Q: What does r²SCAN+D3(BJ) give for the (10-11) surface plane of rhombohedral GaInO3 [#148] (8.6 Å thick film)?
A: The ionization energy is 6.56 eV.